Q: What does r2SCAN with HSE06 band edges give for substitutional antimony on the silicon site (Sb_Si) in FeSi-type RuSi (space group P2₁3) (at the allowed chemical potentials that minimize its formation energy) (remark: further charges may be stable)?
A: The formation energy with Fermi level at valence band top (charge +1) is 1.12 eV and the formation energy with Fermi level at valence band top (charge 0) is 1.77 eV.

Q: What does r2SCAN with HSE06 band edges give for Mg on Cu's site in Na2Cu2ZrS4 (space group C2/m) (in the growth that favours it most) (remark: further charges may be stable)?
A: The formation energy with Fermi level at valence band top (charge +1) is 0.47 eV.

Task: estimate the r2SCAN+rVV10 with HSE06 band edges result for a vacant cadmium site (Va_Cd) in HgCd₂Te₂Se (space group Cmc2₁) (at the allowed chemical potentials that minimize its formation energy) (remark: further charges may be stable).
Answer: formation energy with Fermi level at valence band top (charge +4) 1.84 eV, formation energy with Fermi level at valence band top (charge +3) 1.52 eV, formation energy with Fermi level at valence band top (charge +2) 1.24 eV, formation energy with Fermi level at valence band top (charge 0) 1.44 eV, formation energy with Fermi level at valence band top (charge -1) 2.10 eV and formation energy with Fermi level at valence band top (charge -2) 2.36 eV

Task: estimate the r2SCAN+rVV10 with HSE06 band edges result for Fe on Sc's site in BiScS3 (space group P21/m) (in the growth that favours it most).
Answer: formation energy with Fermi level at valence band top (charge +2) 0.60 eV, formation energy with Fermi level at valence band top (charge +1) 0.56 eV, formation energy with Fermi level at valence band top (charge 0) 0.68 eV and formation energy with Fermi level at valence band top (charge -1) 1.59 eV

Q: What does r2SCAN+rVV10 with HSE06 band edges give for Br on Se's site in SrCaSe2 (space group P4/nmm) (site 2c at 0.25 0.25 0.38, in the growth that favours it most) (remark: further charges may be stable)?
A: The formation energy with Fermi level at valence band top (charge +1) is -2.78 eV and the formation energy with Fermi level at valence band top (charge 0) is 0.17 eV.

Q: What does r2SCAN with HSE06 band edges give for gallium on the aluminum site (Ga_Al) in CuAu-ordered GaAlAs₂ (space group P4̄m2) (at the allowed chemical potentials that minimize its formation energy)?
A: The formation energy with Fermi level at valence band top (charge 0) is -0.01 eV.

Q: What does r2SCAN+rVV10 with HSE06 band edges give for substitutional antimony on the tellurium site (Sb_Te) in BaTe₂ (space group I4/mcm) (at the allowed chemical potentials that minimize its formation energy)?
A: The formation energy with Fermi level at valence band top (charge +1) is 1.80 eV, the formation energy with Fermi level at valence band top (charge 0) is 1.64 eV and the formation energy with Fermi level at valence band top (charge -1) is 1.85 eV.

Task: estimate the r2SCAN with HSE06 band edges result for a vacant arsenic site (Va_As) in Cd₂SiAs₄ (space group Pnma) (4c position, (x, y, z) = (0.1, 0.25, 0.96), growth chemical potentials minimizing the defect's E_form) (remark: further charges may be stable).
Answer: formation energy with Fermi level at valence band top (charge +1) 2.14 eV, formation energy with Fermi level at valence band top (charge 0) 2.24 eV, formation energy with Fermi level at valence band top (charge -1) 2.49 eV, formation energy with Fermi level at valence band top (charge -2) 2.98 eV and formation energy with Fermi level at valence band top (charge -3) 3.69 eV

Q: What does r2SCAN with HSE06 band edges give for tellurium on the molybdenum site (Te_Mo) in Zn₂MoO₄(TeO₃) (space group P2₁) (at the allowed chemical potentials that minimize its formation energy) (remark: further charges may be stable)?
A: The formation energy with Fermi level at valence band top (charge 0) is 1.17 eV, the formation energy with Fermi level at valence band top (charge -1) is 4.51 eV and the formation energy with Fermi level at valence band top (charge -2) is 7.21 eV.

Task: estimate the r2SCAN+rVV10 with HSE06 band edges result for substitutional lanthanum on the barium site (La_Ba) in BaAu₂SnS₄ (space group C222₁) (at the allowed chemical potentials that minimize its formation energy) (remark: further charges may be stable).
Answer: formation energy with Fermi level at valence band top (charge +1) 0.38 eV and formation energy with Fermi level at valence band top (charge -1) 2.68 eV

Task: estimate the r2SCAN with HSE06 band edges result for the hydrogen interstitial (Hᵢ) in BiMg₂O₂(PO₄) (space group Pnma) (at the allowed chemical potentials that minimize its formation energy).
Answer: formation energy with Fermi level at valence band top (charge +1) -1.61 eV and formation energy with Fermi level at valence band top (charge -1) 5.66 eV

Q: What does r2SCAN with HSE06 band edges give for substitutional fluorine on the tellurium site (F_Te) in Cu₂ZnSiTe₃S (space group Cm) (2a site (0.62, 0, 0.21), most favorable growth conditions for the defect)?
A: The formation energy with Fermi level at valence band top (charge +1) is 1.01 eV, the formation energy with Fermi level at valence band top (charge 0) is 2.09 eV and the formation energy with Fermi level at valence band top (charge -1) is 3.20 eV.

Q: What does r2SCAN with HSE06 band edges give for substitutional fluorine on the oxygen site (F_O) in YBiO₃ (space group Pnma) (8d site (0.18, 0.57, 0.66), growth conditions most favorable to the defect)?
A: The formation energy with Fermi level at valence band top (charge +1) is -1.34 eV, the formation energy with Fermi level at valence band top (charge 0) is 1.48 eV and the formation energy with Fermi level at valence band top (charge -1) is 4.33 eV.

Task: estimate the r2SCAN with HSE06 band edges result for substitutional chromium on the copper site (Cr_Cu) in SrCu₂GeS₄ (space group P3₂21) (at the allowed chemical potentials that minimize its formation energy).
Answer: formation energy with Fermi level at valence band top (charge +2) 0.95 eV, formation energy with Fermi level at valence band top (charge +1) 0.58 eV, formation energy with Fermi level at valence band top (charge 0) 1.61 eV, formation energy with Fermi level at valence band top (charge -2) 6.59 eV and formation energy with Fermi level at valence band top (charge -3) 8.82 eV

Task: estimate the r2SCAN with HSE06 band edges result for Al on Hf's site in KHfS2F (space group P21/m) (in the growth that favours it most) (remark: further charges may be stable).
Answer: formation energy with Fermi level at valence band top (charge +3) -0.48 eV, formation energy with Fermi level at valence band top (charge +2) 0.25 eV, formation energy with Fermi level at valence band top (charge +1) 0.87 eV, formation energy with Fermi level at valence band top (charge 0) 1.59 eV and formation energy with Fermi level at valence band top (charge -1) 2.56 eV

Task: estimate the r2SCAN+rVV10 with HSE06 band edges result for interstitial As in K4ZnAs2 (space group R-3m) (in the growth that favours it most) (remark: further charges may be stable).
Answer: formation energy with Fermi level at valence band top (charge +1) 1.04 eV, formation energy with Fermi level at valence band top (charge 0) 0.95 eV and formation energy with Fermi level at valence band top (charge -1) 2.63 eV